Calculated properties

Calculations on interstitial hafnium (Hf_{i}) in diamond cubic silicon (charge +1, spin 3/2, about Td symmetry, nucleus: Si with 4 Si at 2.34 to 2.46 Å and 1 Hf at 2.80 Å, 2.8 Å from the atom with the most spin, mean of 6 alike) with r2SCAN on HSE06 geometries yield a spin density integrated over the atom's Voronoi cell of 0.151 electrons. With r²SCAN, we obtain for N on O's site in amorphous In-Ga-Zn oxide (In:Ga:Zn = 10:1:1) (at an O site originally bonded to In at 2.08 Å, Zn at 2.09 Å, In at 2.11 Å, In at 2.52 Å) (remark: a learned potential made the glass; not checked against measurements, and a related check on crystals missed; the RPA puts such levels lower in energy; one site in one model; may include the glass's own relaxation) an E_c − ε(+/-) of 0.21 eV. Calculations on the gas-phase dissociative electron attachment e⁻ + RuCp(SiH3)(CO)2 → RuCp(CO)2⁻ + SiH3 with PBE0-D3(BJ)//ωB97X-D3(BJ) (remark: not checked against measurements) yield a thermodynamic threshold energy at 0 K of 1.28 eV. With r2SCAN + dilute-defect thermodynamics with r2SCAN vibrations, we obtain for a palladium-on-silicon antisite defect (Pd_{Si}) in palladium silicide (P-62m) (site of multiplicity 1 and symmetry -62m) (remark: not checked against measurements; the vibrations may not be converged with the k-points; the crystal distorts easily, so it may depend on the cell; may be far off, as the crystal is nearly unstable) a log10 of the equilibrium defect concentration per lattice site at 400 °C in the stoichiometric crystal of -26.2, a lg c_d at thermal equilibrium, 400 °C, +0.2 at.% Pd off stoichiometry, c_d per lattice site of -17.5 and a lg c_d at thermal equilibrium, 400 °C, +0.2 at.% Si off stoichiometry, c_d per lattice site of -36.2.